Calculated properties

O-covered Mo(110) (0.50 ML, threefold sites, 2×1), surface Mo atom (bonded to 2 O and 10 Mo, and to O of the adsorbate; 1.1 Å below the adsorbate-free surface's top heavy atom) beside intact adsorbed OH, coverage 0.89 × 10¹⁴ cm⁻² by r2SCAN+rVV10 -> shortest bond length Mo-O 2.04 Å, longest bond length Mo-O 2.06 Å, shortest bond length Mo-Mo 2.68 Å, longest bond length Mo-Mo 3.17 Å, bond length Mo-O (to the adsorbate) 2.24 Å